* Ba3AsClBr2 [P4/mmm, No. 123]: HSE06 calculated electronic band gap 1.6 eV
* Sc6GaZn [Amm2, No. 38]: PBEsol calculated electronic band gap 0.0 eV
* V2Pd2C [R-3m, No. 166], (10-11) surface, 7.3 Å thick film: HSE12s calculated electronic band gap 0.0 eV
* NaGaSi [P63/mmc, No. 194]: HISS calculated electronic band gap 0.8 eV
* ScZr2Ni2 [P4/mbm, No. 127]: MS0 calculated electronic band gap 0.0 eV
* In3AlAs4 [P3m1, No. 156], (11-20) surface, 6.3 Å thick film: HISS calculated electronic band gap 1.8 eV
* LaFe2Si [R3m, No. 160], (11-20) surface, 5.9 Å thick film: HSE12s calculated electronic band gap 0.0 eV
* MnCo3 [P-6m2, No. 187], (11-20) surface, 7.3 Å thick film: PBEsol (remark: doubtful) calculated electronic band gap 0.0 eV
* NbAgIn [Cmcm, No. 63]: HSE06 calculated electronic band gap 0.0 eV
* Ta6OsRu [P4/mmm]: PBEsol calculated electronic band gap 0.0 eV
* HfCl2Br2 [P2/c, No. 13]: HSE06+D3(BJ) calculated electronic band gap 4.5 eV
* Ta4SnC2P, (11-20) film, about 8 Å thick (on the ordered crystal's own axes), with Si for the outermost Sn: optB88-vdW calculated electronic band gap 0.0 eV
* CdZnSeTe [Cc, No. 9], (0 1 0) surface, 4.3 Å thick film: GW (G0W0 from r2SCAN) calculated electronic band gap 4.2 eV
* Rb2AgNbS4 [Fddd, No. 70], (0 1 0) surface, 6.8 Å thick film: rev-vdW-DF2 calculated electronic band gap 2.1 eV
* Cd2MnNbO6 [C2]: r2SCANh (remark: not the ground state) calculated electronic band gap 2.1 eV
* HfZrAg2 [P4mm, No. 99], (1 1 0) surface, 12.1 Å thick film: r2SCAN calculated electronic band gap 0.0 eV
* SnGeS2Se2 [P21/m, No. 11]: HISS calculated electronic band gap 1.3 eV
* In2TeMoO8 [Cmmm, No. 65]: r2SCAN (remark: doubtful: the gap is so narrow that the bands may be crossed or inverted) calculated electronic band gap 0.1 eV
* Ag2SnSTe2 [Cmc21, No. 36]: WC calculated electronic band gap 0.0 eV
* CsHSe, (100)-oriented film, slab thickness of about 10 Å, indexed in the ordered cell, Cs atoms nearest the surface replaced with Rb: TASK (remark: doubtful: the result may have an error that comes from the set-up or the analysis) calculated electronic band gap 4.3 eV
* CsNaZnS2 [C2/c, No. 15], (0 0 1) surface, 8.2 Å thick film: HSE06 calculated electronic band gap 3.0 eV
* ZnO [Pbca, No. 61], (0 0 1) surface, 8.4 Å thick film: HSEsol calculated electronic band gap 2.7 eV; vs experimental value: bulk ZnO (hexagonal, P63mc): band gap 3.3 eV
* HfAlC2 [P4/mmm, No. 123], (1 1 0) surface, 11.3 Å thick film: HSE06 calculated electronic band gap 0.0 eV
* LaPdSb2 [P4/nmm, No. 129], (1 0 0) surface, 6.7 Å thick film: HSE06 calculated electronic band gap 0.0 eV
* NiTeS [P3m1, No. 156], freestanding sheet, N = 4 layers: LDA (VWN) calculated electronic band gap 0.0 eV
* Zr2CoPd3Ge3 [Amm2, No. 38]: HSE12s calculated electronic band gap 0.0 eV
* ThZrTiO6 [Cm, No. 8], (0 1 0) surface, 3.9 Å thick film: r2SCAN+rVV10 calculated electronic band gap 4.3 eV
* Sc2ZrAl6 [P6/mmm, No. 191]: optB86b-vdW calculated electronic band gap 0.0 eV
* Gd2Ge2O7 [C2/m], (110) surface, 5.5 Å film: HSE06 calculated electronic band gap 5.0 eV
* Ti3TaIn2 [P-3m1, No. 164], (10-10) surface, 12.1 Å thick film: HSE06 calculated electronic band gap 0.0 eV
* NiAuSnSb, (11-20) film, about 10 Å thick (on the ordered crystal's own axes): HSEsol calculated electronic band gap 0.0 eV
* AgSi2P3 [Cm, No. 8]: r2SCANh (remark: doubtful) calculated electronic band gap 0.5 eV